A free-standing 2D crystal of Bi2Se2Te (parallel bilayer, Se-on-Te stacking) was studied in PBE+rVV10L, where its ionization potential (IP) equals 5.5 eV.
Within PBEsol+D3, a free-standing 2D crystal of SnSSe (parallel bilayer, Se-on-Sn stacking) (remark: doubtful) is found to have an ionization potential (IP) of 6.3 eV.